Simulation summary

Within HSE06 on r2SCAN geometries, an O atom (bonded to 2 In and 1 Ga; 3.55 Å from the defect) at an O vacancy holding two H (charge +2; as one H on metal and a hydroxyl; the missing O was bonded to 2 In and 2 Ga; nearest metals Ga at 2.0 Å, In at 2.3 Å, Ga at 2.3 Å, In at 3.0 Å and In at 3.3 Å) in amorphous In-Ga oxide (In:Ga = 1:1) (remark: such values missed their lab check; a learned potential made the glass) is found to have a ¹⁷O NMR quadrupolar coupling parameter C_Q of 6.55 MHz. Within r²SCAN, a Zn atom (bonded to 4 O; 2.40 Å from the defect) at interstitial H (charge +1; as a hydroxyl; nearest metals Zn at 2.4 Å, Zn at 2.4 Å, Zn at 2.5 Å, Zn at 2.5 Å and In at 3.0 Å) in amorphous oxide of In and Zn in the atomic ratio 1:3 (remark: not checked against measurements; a learned potential made the glass; includes a lasting rearrangement of the glass; without the cell's charged background, about 0.2 eV higher per unit of positive charge; with the core hole its sign may differ) is found to have an initial-state chemical shift of the Zn 1s binding energy from its mean in the defect-free film of -0.19 eV and a Zn 1s binding energy shift in the initial-state approximation, relative to the same atom without the defect of -0.07 eV. Within binary-encounter-Bethe (BEB) theory on G0W0 levels//ωB97X-D3(BJ), gaseous NbOF3 (name: trifluorooxoniobium) (remark: not checked against measurements) is found to have a total electron impact ionisation cross-section at 15 eV of 0.186 Å², a total electron impact ionisation cross-section at 20 eV of 1.53 Å², a total electron impact ionisation cross-section at 30 eV of 4.17 Å², a total electron impact ionisation cross-section at 50 eV of 6.95 Å², a total electron impact ionisation cross-section at 70 eV of 8.18 Å² and a total electron impact ionisation cross-section at 100 eV of 8.74 Å². Within PBEsol + harmonic transition-state theory on rescaled r2SCAN geometries and vibrations, N_i migration in hexagonal Ta2AlC (space group P63/mmc, #194) (1 bar N2 atmosphere, fastest transport direction, lying in the (001) plane, ideal dilute solution assumed, compound formation excluded) (remark: not checked against measurements; one saddle of the network is mostly a move of host atoms, with an assumed prefactor; beyond the dilute limit, so only a formal value) is found to have a log10 P (permeability in atoms/m/s, T = 100 °C) of 3.6, a log10 P (permeability in atoms/m/s, T = 400 °C) of 9.9 and a log10 P (permeability in atoms/m/s, T = 800 °C) of 12.9. Within r²SCAN, a Ga atom (bonded to 4 O; 3.91 Å from the defect) at interstitial H (charge -1; as H on metal; nearest metals Zn at 1.8 Å, In at 2.0 Å, Zn at 2.0 Å, Ga at 3.1 Å and Zn at 3.6 Å) in amorphous 1:3:2 indium-gallium-zinc oxide (remark: not checked against measurements; a learned potential made the glass; usually not the lowest form at this charge; includes a lasting rearrangement of the glass; without the cell's charged background, about 0.2 eV higher per unit of positive charge; with the core hole its sign may differ) is found to have an initial-state chemical shift of the Ga 1s binding energy from its mean in the defect-free film of 0.25 eV and a Ga 1s binding energy shift in the initial-state approximation, relative to the same atom without the defect of -0.10 eV. Within HSE, the Sr–Ta complex (Sr_Zr–Ta_Zr) in monoclinic zirconium dioxide (space group P21/c, #14) (charge -2, spin 1/2, about C1 symmetry, nucleus: O with 1 Ta at 2.04 Å and 2 Zr at 2.09 to 2.15 Å, 2.04 Å from the atom with the most spin) is found to have an integrated p spin density inside the atomic PAW sphere of 0.001 electrons. Within PBE0-D3(BJ)//ωB97X-D3(BJ), the protonolysis reaction WOCl3F(g) + HCl(g) → WOCl4(g) + HF(g) (remark: the same calculation in ωB97M-V missed its lab check on activation energies) is found to have a H(TS) − H(separated reactants) at 298 K on the singlet (S = 0) surface of 37.9 kJ mol⁻¹. Within r2SCAN on PBEsol geometries, randomly placed Br atoms on Ru sites in Ru (space group P63/mmc) (3.1 per 100 lattice sites) is found to have an approx. Ru share of PDOS(EF) of 99 % and an approx. Br share of PDOS(EF) of 1 %.